DFT results

crystal  symmetry  case  functional  remark  result
tetragonal Mn-Co-Ga compound MnCo₅Ga₄  #123  (110)-oriented surface, d_slab = 8.0 Å  BEEF-vdW  -  net magnetization 0.46 μB/atom
monoclinic Ca₄Zn₂N₂BiSb  #6  -  rev-vdW-DF2  doubtful: it includes the strain energy of another functional's geometry  enthalpy of mixing ΔH_mix from the P21/m end members Ca₂ZnNBi and Ca₂ZnNSb 1.359 meV atom⁻¹
orthorhombic Cs-Au-Bi compound Cs₂AuBi  #63  neutral bismuth-on-gold antisite defect (Bi_Au), 32-atom cell, chemical potentials of the pure elements  r²SCAN  doubtful: it includes the strain energy of another functional's geometry  defect formation enthalpy ΔHf 0.88 eV
HgZnSe2  Cm  (010) surface, 4.1 Å film  r²SCAN+rVV10  doubtful: it includes the strain energy of another functional's geometry  surface energy 0.34 J/m^2
Ti4Fe3Pd  P4/mmm  Al substituting for Fe (site 1 of 3), 1 in 12  r²SCAN  doubtful  substitution energy E_sub -0.47 eV
tetragonal Rh-Sn compound Rh₈Sn  #139  -  GGA-PBEsol  without LO-TO splitting  top zone-centre optical mode 221 cm-1
AlSrSiH  -  (112̄0)-cut slab, thickness ≈ 8 Å, Br substituted for the outermost H  HSE  -  theoretical minimum direct band gap 1.421 eV
tetragonal hafnium antimonide (Hf₂Sb)  #139  cadmium replacing antimony (Cd_Sb), sublattice concentration 1/16  r²SCAN  -  N(E) within ~0.4 eV of EF 0.677 states/eV per atom
CdBr2  -  Tl substituting for Cd in a sheet, 1 in 12  GGA-PBEsol  -  electron affinity 5.85 eV
tetragonal Ba-Ca-Pd compound BaCa₃Pd  #107  -  PET-OMat-S (machine-learned potential)  -  C44 8.66 GPa; νH 0.254; longitudinal wave speed cL in a polycrystal 3.220 km/s; transverse sound velocity vt of the polycrystalline aggregate 1.850 km/s; Debye temperature ΘD from the average sound velocity 178.7 K
MnSnSb2O8  Cmmm  (010) surface, 3.4 Å film  PBEsol+DMFT  not the ground state  max. long-lived d moment (PM state) 3.855 Bohr magnetons; maximum equal-time d-shell moment 3.937 Bohr magnetons
monoclinic In₇As₂Sb₅  #12  neutral vacancy on the antimony sublattice (V_Sb) (site 2 of 3), 42-atom cell, chemical potentials of the pure elements  optPBE-vdW  doubtful: it includes the strain energy of another functional's geometry  defect formation enthalpy ΔHf 0.22 eV
monoclinic lanthanum gold silicide (La₃Au₂Si₄)  #12  (110)-oriented surface, d_slab = 7.9 Å  v2-sregTM  -  N(E) within ~0.2 eV of EF 0.383 states/eV per atom
trigonal Co-Ag compound CoAg  #164  palladium replacing silver (Pd_Ag), sublattice concentration 1/18  GGA-PBEsol  -  lattice constant a 2.687 Å; lattice constant c 8.727 Å; ⟨dNN⟩ (dopant site, 12-fold coordination) 2.742 Å; relative variation of the volume per atom -0.487 %
tetragonal V-W-Sn compound VWSn  #139  (110)-oriented surface, d_slab = 4.5 Å  GGA-PBEsol  -  N(E) within ~0.2 eV of EF 1.293 states/eV per atom; spin polarisation near the Fermi level -15.83 %; maximum local spin moment 0.647 Bohr magnetons
tetragonal Mg-Rh-Au compound Mg₂RhAu  #123  -  MACE-MPA-0 (machine-learned potential)  -  B0 88 GPa